Calculated properties

1. TiCoGe [P6̄2m, No. 189]: PBEsol density of states within about 0.2 eV of the Fermi level 0.812 states/eV per atom, spin polarisation near the Fermi level 5.89 %, largest spin moment on one atom 0.130 μB
2. RuNiCuAl₂ [I4mm, No. 107]: PBE density of states within about 0.2 eV of the Fermi level 0.534 states/eV per atom